Relaxed structures from a DFT study of an adlayer of atomic Si on Ru/Si-terminated CsCl-type RuSi(110)

They can include metastable forms and reference structures, such as a clean host or a free molecule. Learned potentials proposed many of the starting structures, and made any amorphous part.

A slab (Ru32Si48), relaxed in rev-vdW-DF2 with the first 32 atoms held:
80
Lattice="10.1525 0 0 -3.3842 9.5719 0 0 0 22.5" pbc="T T F"
Ru 0.846 1.196 6
Si 3.384 1.196 6
Ru 5.922 1.196 6
Si 8.46 1.196 6
Si 0 3.59 6
Ru 2.538 3.59 6
Si 5.076 3.59 6
Ru 7.614 3.59 6
Ru -0.846 5.982 6
Si 1.692 5.982 6
Ru 4.23 5.982 6
Si 6.768 5.982 6
Si -1.692 8.375 6
Ru 0.846 8.375 6
Si 3.384 8.375 6
Ru 5.922 8.375 6
Si 0 0 8.072
Ru 2.538 0 8.072
Si 5.076 0 8.072
Ru 7.614 0 8.072
Ru -0.846 2.393 8.072
Si 1.692 2.393 8.072
Ru 4.23 2.393 8.072
Si 6.768 2.393 8.072
Si -1.692 4.786 8.072
Ru 0.846 4.786 8.072
Si 3.384 4.786 8.072
Ru 5.922 4.786 8.072
Ru -2.538 7.179 8.072
Si 0 7.179 8.072
Ru 2.538 7.179 8.072
Si 5.076 7.179 8.072
Si 3.406 1.189 10.148
Si -0.015 3.608 10.148
Ru 2.528 3.575 10.142
Si 5.061 3.6 10.126
Ru 7.619 3.593 10.133
Si 1.707 5.972 10.126
Ru 4.23 5.983 10.072
Ru 0.848 8.381 10.133
Ru 0.839 1.187 10.166
Ru 5.945 1.183 10.164
Si 8.459 1.21 10.161
Ru -0.867 6 10.164
Si 6.762 6 10.153
Si -1.679 8.378 10.161
Si 3.403 8.375 10.153
Ru 5.926 8.381 10.215
Si 0.022 0.029 12.128
Si 1.689 2.388 12.089
Ru 5.843 4.796 12.101
Ru 2.574 7.109 12.102
Ru 4.246 2.385 12.232
Si 6.784 2.418 12.158
Ru 0.835 4.798 12.232
Si 8.413 4.792 12.205
Si 0.019 7.202 12.158
Si 5.072 7.173 12.229
Si 1.713 9.528 12.206
Ru 9.256 2.443 12.288
Si 3.375 4.773 12.264
Ru -0.782 9.54 12.289
Ru 7.557 0.009 12.411
Ru -2.511 7.128 12.413
Si 9.222 0.806 14.239
Si 2.769 1.775 14.166
Si 0.751 3.201 14.165
Si -2.314 8.962 14.24
Si 5.654 2.751 14.352
Si 8.048 3.362 14.364
Si 5.021 5.003 14.443
Si 0.713 6.248 14.351
Si 3.049 6.395 14.44
Si 0.488 8.708 14.364
Si 6.011 0.342 14.545
Si -1.678 5.78 14.544
Si 6.43 6.951 14.672
Si 4.412 8.377 14.668
Si 2.501 0.182 16.033
Si -0.661 2.418 16.033
